GaTe, two-dimensional structure, on the lattice of GaSe by HSE06 hybrid DFT => theoretical bandgap 1.42 eV
SnTi3O8 (space group P3m1) by RPBE => theoretical bandgap 3.53 eV
Zr2HfO6 (space group I4/mmm, No. 139) by r2SCAN meta-GGA => theoretical bandgap 3.93 eV
CaSrSn2O6 (space group P4/mmm, No. 123) by DFT-LDA => theoretical bandgap 1.36 eV
Cs2SnCdI6 (space group P4/m, No. 83), -0.75% biaxial strain in the (100) plane by GGA-PBEsol => theoretical bandgap 0.59 eV
ordered Sn0.25Si0.75O2 (space group C2, No. 5) by PBE0@PBE => theoretical bandgap 6.29 eV
Ga (space group Im-3m, No. 229) by GGA-PBE => theoretical bandgap 0.00 eV [observed: Ga (phase not stated): band gap 0 eV (a metal, no gap)]
ZrSiO4 (space group I-4m2, No. 119), on the lattice of ZrTiO4 by GGA-PBEsol => theoretical bandgap 3.18 eV [observed: unstrained ZrSiO4 (amorphous): band gap 6.0 eV]
ferruccite (NaBF4) (space group Cmcm, No. 63), +2% biaxial strain in the (001) plane by HSE06@PBE => theoretical bandgap 9.99 eV
PbO, two-dimensional structure by GGA-PBEsol => theoretical bandgap 2.59 eV
Mg4CuSe5 (space group I4/mmm, No. 139) by GGA-PBE => theoretical bandgap 0.00 eV
ordered Si0.25Ge0.75O2 (space group Immm, No. 71), +3% biaxial strain in the (001) plane, other dimensions held by GGA-PBEsol (remark: doubtful) => theoretical bandgap 1.41 eV
Ag2CoSn (space group Fm-3m, No. 225) by AM05 => theoretical bandgap 0.00 eV
Sr2CuO2Br2 (space group I4/mmm, No. 139) by LDA+U => theoretical bandgap 0.00 eV
ordered Mg0.4Zn0.6O (space group Imm2, No. 44) by HSE06@PBE => theoretical bandgap 3.40 eV [observed: Mg0.4Zn0.6O (alloy, wurtzite, P63mc): optical gap 4.35 eV (film, 298 K, approximate, excitonic absorption edge, barrier layers, optical transmittance)]
ordered Mg0.5Zn0.5O (space group P3m1, No. 156) by GW (G0W0@PBE) => theoretical bandgap 3.41 eV [observed: Mg0.5Zn0.5O (alloy): band gap 4.5 eV (film)]